Formula; Space group; System; Functional; Remark; Result
orthorhombic Sn₂GeSiO₈; Cmmm, no. 65; neutral V_Sn, 24-atom cell; PBE+D3; doubtful; net spin magnetisation per cell 3.967 μ_B
rhombohedral BiSbSTe₂; R3m, no. 160; 2D slab, 3 layers; r2SCAN+D3(BJ); doubtful; EA 3.97 eV